{"compound": "OH-terminated m-ZrO2(-111) (4.5 bridging OH nm⁻²)", "system": "surface Zr atom (bonded to 6 O, and to F of the adsorbate; 1.6 Å below the adsorbate-free surface's top heavy atom) beside intact adsorbed BF3, adsorbed at an areal density of 0.75/nm²", "method": "PBEsol ΔSCF on r²SCAN+rVV10 geometries", "remark": "its lab check passed, but had no case like this; a bond of the surface opens; less sure for a transition metal in a compound", "Zr 3d5/2 binding energy shift relative to the substrate peak [eV]": 0.25}
{"compound": "hydroxylated (0001) slab of hexagonal La2O3 (OH coverage: 10.0 nm⁻²)", "system": "Zr atom (in C9H24N3Zr; bonded to 3 N, and to 2 O of the surface) of the adsorbed product of the step O-H* + Zr(NEtMe)4 → O-Zr(NEtMe)3* + HNEtMe, adsorbed at an areal density of 0.83/nm²", "method": "HSE06 ΔSCF on r²SCAN+rVV10 geometries", "remark": "not checked against measurements; one of several forms of this termination; the surface is metastable, as it has a lower form; the product may have lower forms; a little less sure, as it converged slowly; less sure for a transition metal in a compound", "core-level Zr 3d5/2 binding-energy shift (relative to Zr bonded to 4 N in gaseous Zr(NEtMe)4) [eV]": -1.13}